According to transition-state theory on rev-vdW-DF2//r2SCAN+rVV10, the reaction Hf(MeCp)2Me2 → C14H19Hf* + H* (by C-H scission; Hf(MeCp)2Me2 = dimethylbis(methylcyclopentadienyl)hafnium) at a full inhibitor layer of aniline (bound by aniline → C6H6N* + ½ H2; 2.0 per nm²) on bare (110) face of tungsten (A = 1.48 nm², P = 10 Pa) (remark: not checked against measurements; an unconfirmed saddle; with estimated vibrations) has an E_a(from adsorbed state, 250 °C) in the Arrhenius rate law of 0.55 eV, a log k (base 10, k in s⁻¹) for the surface reaction from the adsorbed state at 250 °C of 6.0, a log10 k_r (reverse reaction, k_r in s⁻¹) at 250 °C of 2.3 and a log10 of the reactive sticking probability at 250 °C of -4.5. At the transition-state theory on r2SCAN+rVV10 level, the reaction Ru(tmm)(CO)3 → Ru(tmm)(CO)2* + CO* (Ru(tmm)(CO)3 = tricarbonyl(trimethylenemethane)ruthenium) at a full inhibitor layer of benzotriazole (bound by benzotriazole → C6H4N3* + ½ H2; 4.7 per nm²) on bare (111) face of copper (A = 1.48 nm², P = 10 Pa) (remark: not checked against measurements; a surface atom is drawn up, over an unknown barrier; from a constrained structure, not a true saddle; with estimated vibrations) shows an E_a(from adsorbed state, 250 °C) in the Arrhenius rate law of 3.07 eV, a log₁₀ of the Arrhenius prefactor for the surface reaction starting from the adsorbed state, in s⁻¹, at 250 °C of 13.0, a log k (base 10, k in s⁻¹) for the surface reaction from the adsorbed state at 250 °C of -16.6 and a log10 of the reactive sticking probability at 250 °C of -30.8. At the transition-state theory on ωB97M-V//r2SCAN+rVV10 level, the reaction O-H* + Si(nPr)(OMe)3 → O-Si(nPr)(OMe)2* + MeOH (Si(nPr)(OMe)3 = trimethoxy(propyl)silane) on hydroxylated m-ZrO2(-111) surface (4.5 bridging OH/nm²) (A = 1.33 nm², P = 10 Pa) (remark: r2SCAN+rVV10 missed its lab check on sticking probabilities; includes a rearrangement of the surface) shows an E_a(from adsorbed state, 250 °C) in the Arrhenius rate law of 0.58 eV and a log k (base 10, k in s⁻¹) for the surface reaction from the adsorbed state at 250 °C of 7.6. At the transition-state theory on rev-vdW-DF2//r2SCAN+rVV10 level, the reaction N-H* + MoO2Cl2 → N-MoO2Cl* + HCl at a full inhibitor layer of benzenethiol (bound by PhSH + NH2* → C6H5S* + NH3; 3.4 per nm²), less one molecule per cell, on amorphous Si3N4 with 4.3×10¹⁴ cm⁻² NH2 and 4.3×10¹⁴ cm⁻² NH (A = 1.16 nm², P = 10 Pa) (remark: not checked against measurements; its edge-sharing tetrahedra may be unusually reactive; one patch of a glass that a learned potential made; the slab has a lower form; with estimated vibrations) shows an E_a(from adsorbed state, 400 °C) in the Arrhenius rate law of 1.27 eV, a log k (base 10, k in s⁻¹) for the surface reaction from the adsorbed state at 400 °C of 3.7 and a log10 of the reactive sticking probability at 400 °C of -6.9. According to transition-state theory on r2SCAN+rVV10, the reaction Hf(MeCp)2Me(OMe) → Hf(MeCp)2Me* + OMe* (Hf(MeCp)2Me(OMe) = methoxo(methyl)bis(methylcyclopentadienyl)hafnium) on bare (110) face of molybdenum (A = 1.12 nm², P = 10 Pa) (remark: this method missed its lab check on sticking probabilities; a higher saddle may lie on the way; crowded by its periodic images; the adsorbed molecule has a nearly broken bond) has an E_a(from adsorbed state, 250 °C) in the Arrhenius rate law of 0.62 eV, a log₁₀ of the Arrhenius prefactor for the surface reaction starting from the adsorbed state, in s⁻¹, at 250 °C of 12.5, a log k (base 10, k in s⁻¹) for the surface reaction from the adsorbed state at 250 °C of 6.5 and a log10(r_fwd / s⁻¹) per site at 250 °C, reverse reaction neglected of 4.1. At the transition-state theory on optB88-vdW//r2SCAN+rVV10 level, the reaction Ru(EtCp)2 → C14H17Ru* + H* (by C-H scission; Ru(EtCp)2 = bis(ethylcyclopentadienyl)ruthenium) at a full inhibitor layer of methanethiol (bound by MeSH → CH3S* + ½ H2; 6.3 per nm²), less one molecule per cell, on bare (0001) face of ruthenium (A = 1.57 nm², P = 10 Pa) (remark: not checked against measurements; with estimated vibrations) shows an E_a(from adsorbed state, 250 °C) in the Arrhenius rate law of 1.04 eV, a log k (base 10, k in s⁻¹) for the surface reaction from the adsorbed state at 250 °C of 2.8, a log10 k_r (reverse reaction, k_r in s⁻¹) at 250 °C of 8.4 and a log10 of the reactive sticking probability at 250 °C of -7.6. At the transition-state theory on rev-vdW-DF2//r2SCAN+rVV10 level, the reaction Hf(NMe2)4 → C8H23HfN4* + H* (by C-H scission; Hf(NMe2)4 = tetrakis(dimethylamido)hafnium) at a full inhibitor layer of acetic acid (bound by AcOH → C2H3O2* + ½ H2; 6.8 per nm²) on bare (0001) face of cobalt (A = 1.47 nm², P = 10 Pa) (remark: not checked against measurements; the inhibitors move aside, over an unknown barrier; with estimated vibrations) shows an E_a(from adsorbed state, 250 °C) in the Arrhenius rate law of 1.95 eV, a log k (base 10, k in s⁻¹) for the surface reaction from the adsorbed state at 250 °C of -8.9 and a log10 of the reactive sticking probability at 250 °C of -23.7. According to transition-state theory on HSE06-D3(BJ)//r2SCAN+rVV10, the reaction Ru(dmbd)(CO)3 → Ru(dmbd)(CO)2* + CO (Ru(dmbd)(CO)3 = tricarbonyl(2,3-dimethylbutadiene)ruthenium) on amorphous MoO3 with 4.1 × 10¹⁴ OH/cm² (model of Mo native oxide) (A = 1.46 nm², P = 10 Pa) (remark: r2SCAN+rVV10 missed its lab check on sticking probabilities; an approximate top, which may be no true saddle; an electron probably moves on adsorption; its electronic state is in doubt; one patch of a glass that a learned potential made) has an E_a(from adsorbed state, 250 °C) in the Arrhenius rate law of 1.13 eV and a log k (base 10, k in s⁻¹) for the surface reaction from the adsorbed state at 250 °C of 2.5. At the transition-state theory on optB88-vdW//r2SCAN+rVV10 level, the reaction O-H* + HfCl4 → O-HfCl3* + HCl at a full inhibitor layer of CF3COOH (bound by CF3COOH + OH* → C2O2F3* + H2O; 4.2 per nm²), less one molecule per cell, on non-crystalline HfO2 with 6.7 surface OH groups per square nanometer (A = 1.19 nm², P = 10 Pa) (remark: not checked against measurements; from a constrained structure, not a true saddle; one patch of a glass that a learned potential made; the products lie above the transition state; with estimated vibrations) shows an E_a(from adsorbed state, 250 °C) in the Arrhenius rate law of 0.66 eV, a log k (base 10, k in s⁻¹) for the surface reaction from the adsorbed state at 250 °C of 6.8 and a log10 of the reactive sticking probability at 250 °C of -5.1. At the transition-state theory on r2SCAN+rVV10 level, the reaction [C4H12NSi]* + Ru(tmm)(CO)3 → [C4H12NSi]Ru(tmm)(CO)2* + CO (Ru(tmm)(CO)3 = tricarbonyl(trimethylenemethane)ruthenium) at a full inhibitor layer of bis(dimethylamino)dimethylsilane (bound by SiMe2(NMe2)2 + H* → SiC4H12N* + C2H7N; 0.7 per nm²) on methylated a-SiO2 slab modeling SiOCH, bearing 2.8 Si-CH3 groups and 1.4 OH groups per nm² (A = 1.45 nm², P = 10 Pa) (remark: not checked against measurements; an unconfirmed saddle; one patch of a glass that a learned potential made; the slab may have a lower form; with estimated vibrations) shows an E_a(from adsorbed state, 250 °C) in the Arrhenius rate law of 1.93 eV, a log₁₀ of the Arrhenius prefactor for the surface reaction starting from the adsorbed state, in s⁻¹, at 250 °C of 13.1, a log k (base 10, k in s⁻¹) for the surface reaction from the adsorbed state at 250 °C of -5.5, a log10 k_r (reverse reaction, k_r in s⁻¹) at 250 °C of 5.2 and a log10 of the reactive sticking probability at 250 °C of -18.5. At the transition-state theory on optB88-vdW//r2SCAN+rVV10 level, the reaction Cl* + SiMe3(NMe2) → NMe2* + SiMe3Cl (SiMe3(NMe2) = (dimethylamino)trimethylsilane) on Si(100)-(2×1), with one Cl on each dimer atom (1.18 nm² cell, gas at 10 Pa) (remark: r2SCAN+rVV10 missed its lab check on sticking probabilities; a higher saddle may lie on the way) shows an E_a(from adsorbed state, 250 °C) in the Arrhenius rate law of 1.91 eV, a log k (base 10, k in s⁻¹) for the surface reaction from the adsorbed state at 250 °C of -9.6, a log10 k_r (reverse reaction, k_r in s⁻¹) at 250 °C of -9.4 and a log10 of the reactive sticking probability at 250 °C of -21.5. At the transition-state theory on r2SCAN+rVV10 level, the reaction O-H* + MoOCl4 → O-MoOCl3* + HCl at a full inhibitor layer of aniline (bound by aniline + OH* → C6H6N* + H2O; 4.5 per nm²) on non-crystalline Al2O3 with 7.2 surface OH groups per square nanometer (A = 1.11 nm², P = 10 Pa) (remark: not checked against measurements; from a constrained structure, not a true saddle; one patch of a glass that a learned potential made; the adsorbed precursor is ionized, so this holds only at about one per cell; the slab has a lower form; with estimated vibrations) shows an E_a(from adsorbed state, 400 °C) in the Arrhenius rate law of 3.13 eV, a log₁₀ of the Arrhenius prefactor for the surface reaction starting from the adsorbed state, in s⁻¹, at 400 °C of 12.0 and a log k (base 10, k in s⁻¹) for the surface reaction from the adsorbed state at 400 °C of -11.5. According to transition-state theory on optB88-vdW//r2SCAN+rVV10, the reaction [C5H9O2]* + Ru(EtCp)2 → EtCp* + [C5H9O2]Ru(EtCp)* (Ru(EtCp)2 = bis(ethylcyclopentadienyl)ruthenium) at a full inhibitor layer of pivalic acid (bound by tBuCOOH → C5H9O2* + ½ H2; 3.9 per nm²), less one molecule per cell, on pristine (100) surface of TiN (A = 1.78 nm², P = 10 Pa) (remark: not checked against measurements; a lower path may exist; a structure isn't fully relaxed; from a constrained structure, not a true saddle; its electronic state is in doubt; with estimated vibrations) has an E_a(from adsorbed state, 250 °C) in the Arrhenius rate law of 7.32 eV and a log k (base 10, k in s⁻¹) for the surface reaction from the adsorbed state at 250 °C of -57.0. According to transition-state theory on HSE06-D3(BJ)//r2SCAN+rVV10, the reaction C3H9OSi* + H2 → C3H10OSi + H* at a full inhibitor layer of (dimethylamino)trimethylsilane (bound by SiMe3(NMe2) + H* → SiC3H9* + C2H7N; 3.4 per nm²) on amorphous TiO2 with 4.1 OH per nm² (1.46 nm² cell, gas at 10 Pa) (remark: r2SCAN+rVV10 missed its lab check on layers' densities and losses; one patch of a glass that a learned potential made) has an E_a(from adsorbed state, 250 °C) in the Arrhenius rate law of 1.70 eV, a log k (base 10, k in s⁻¹) for the surface reaction from the adsorbed state at 250 °C of -5.5, a log10 k_r (reverse reaction, k_r in s⁻¹) at 250 °C of 12.7 and a log10 of the reactive sticking probability at 250 °C of -18.9. According to transition-state theory on r2SCAN+rVV10, the reaction Si-H* + BuSH → Si-SBu* + H2 (BuSH = butanethiol) on 4H-SiC(0001) surface with each outermost Si atom capped by a single H (A = 0.98 nm², P = 10 Pa) (remark: this method missed its lab check on sticking probabilities; on the hexagonally stacked one of this polytype's two terraces) has an E_a(from adsorbed state, 250 °C) in the Arrhenius rate law of 2.10 eV, a log₁₀ of the Arrhenius prefactor for the surface reaction starting from the adsorbed state, in s⁻¹, at 250 °C of 11.8, a log k (base 10, k in s⁻¹) for the surface reaction from the adsorbed state at 250 °C of -8.5, a log10 k_r (reverse reaction, k_r in s⁻¹) at 250 °C of -12.7 and a log10 of the reactive sticking probability at 250 °C of -22.4. According to transition-state theory on HSE06-D3(BJ)//r2SCAN+rVV10, the reaction Mo(C6H6)2 → Mo(C6H6)* + C6H6 on AlN(0001) with 75% of the surface Al atoms bearing NH2 and 25% bearing NH3 (A = 1.00 nm², P = 10 Pa) (remark: r2SCAN+rVV10 missed its lab check on sticking probabilities; a lower path may exist; an upper limit; from a constrained structure, not a true saddle; the polar slab has an unscreened field; with estimated vibrations) has an E_a(from adsorbed state, 250 °C) in the Arrhenius rate law of 2.36 eV and a log k (base 10, k in s⁻¹) for the surface reaction from the adsorbed state at 250 °C of -10.8. At the transition-state theory on rev-vdW-DF2//r2SCAN+rVV10 level, the reaction Ge-H* + SiMe3(NMe2) → Ge-SiMe3* + HNMe2 (SiMe3(NMe2) = (dimethylamino)trimethylsilane) on Ge(100)-(2×1), with one H on each dimer atom (1.28 nm² cell, gas at 10 Pa) (remark: this method missed its lab check on sticking probabilities) shows an E_a(from adsorbed state, 250 °C) in the Arrhenius rate law of 0.89 eV, a log k (base 10, k in s⁻¹) for the surface reaction from the adsorbed state at 250 °C of 2.4, a log10 k_r (reverse reaction, k_r in s⁻¹) at 250 °C of 2.8 and a log10 of the reactive sticking probability at 250 °C of -11.2.